First-principles data

According to r2SCAN+rVV10//rev-vdW-DF2, AlCl3 adsorbed on Al-terminated RuAl(100) precovered with 1.9 tmm per nm² (1.07 nm² cell, tmm: trimethylenemethane) (remark: the same calculation in rev-vdW-DF2 missed its lab check on clean surfaces) has an adsorption energy (negative if bound) of -2.72 eV and a change in adsorption energy from the clean surface (positive if weaker) of -0.06 eV.
According to r2SCAN+rVV10, ethanol vapor adsorbed on unpassivated Ru(10-10) (coverage 1.09 per nm², intact) (remark: this method missed its lab check) has an adsorption energy (negative if bound) of -1.24 eV.
At the RPBE-D3//r2SCAN+rVV10 level, C<sub>2</sub>H<sub>4</sub> adsorbed on an amorphous HfO<sub>2</sub> surface carrying 6.7 F per nm² (coverage 0.84 per nm², intact) (remark: not checked against measurements; one small patch, and a learned potential made the glass; the surface is metastable, as it has a lower form) shows an adsorption energy (negative if bound) of -0.52 eV.
At the RPBE//rev-vdW-DF2 level, Al(C<sub>2</sub>H<sub>5</sub>)<sub>3</sub> on EtCp-covered Al/Ni-terminated NiAl(110) (3.0 EtCp per nm²) (1.64 nm² cell) (remark: the same calculation in rev-vdW-DF2 missed its lab check on clean surfaces; it may split as it lands) shows an adsorption energy (negative if bound) of 0.13 eV.
At the optB88-vdW//rev-vdW-DF2 level, Mo((CH3)3CN)2(N(CH3)2)2 adsorbed on Mo(110) precovered with 4.6 CO per nm² (1.75 nm² cell) (remark: the same calculation in rev-vdW-DF2 missed its lab check on clean surfaces) shows an adsorption energy (negative if bound) of -5.01 eV and a change in adsorption energy from the clean surface (positive if weaker) of -0.32 eV.
At the optB88-vdW//rev-vdW-DF2 level, RhCl3 on the Si-terminated RhSi(011) surface (MnP type, axes b < a < c) with a precoverage of 7.6 Cl per nm² (surface cell area 1.58 nm²) (remark: the same calculation in rev-vdW-DF2 missed its lab check on clean surfaces; the layer rearranges into a higher form than its reference, and a lower one may exist; an adsorbed state may be short-lived) shows an adsorption energy (negative if bound) of -2.56 eV.
At the rev-vdW-DF2//r2SCAN+rVV10 level, ZrCl<sub>4</sub> on GaN(0001) carrying F at a 3:4 ratio to the top Ga atoms (coverage 0.95 per nm², intact) (remark: not checked against measurements; the slab has an unscreened polarization field; a bond of the surface opens) shows an adsorption energy (negative if bound) of -2.51 eV.
According to HSE06-D3//r2SCAN+rVV10, aniline adsorbed on bare monoclinic ZrO2(001) (coverage 0.93 per nm², intact) (remark: the surface is metastable, as it has a lower form) has an adsorption energy (negative if bound) of -1.64 eV.
According to r2SCAN+rVV10, WF<sub>6</sub> on a suspended single layer of MoSe<sub>2</sub> (coverage 0.66 per nm², intact) (remark: not checked against measurements) has an adsorption energy (negative if bound) of -0.29 eV.
At the RPBE//rev-vdW-DF2 level, N<sub>2</sub> adsorbed on the Rh (100) facet (remark: the same calculation in rev-vdW-DF2 missed its lab check) shows an adsorption energy (negative if bound) of 0.09 eV and a formation energy (against NH3(g) and H2(g)) of 1.70 eV.
According to rev-vdW-DF2, O<sub>2</sub> adsorbate on Ir(111) predosed with 1.9 hfac per square nanometre (1.61 nm² cell, hfac: hexafluoroacetylacetonate) (remark: this method missed its lab check on clean surfaces) has an adsorption energy (negative if bound) of -1.38 eV.
At the rev-vdW-DF2 level, HCN adsorbed on the Si-terminated Mo<sub>3</sub>Si(110) surface precovered with 17.7 Si atoms/nm² (1.35 nm² cell) (remark: this method missed its lab check on clean surfaces; the search may have missed a lower arrangement of the layer) shows an adsorption energy (negative if bound) of -1.46 eV and a change in adsorption energy from the clean surface (positive if weaker) of 0.09 eV.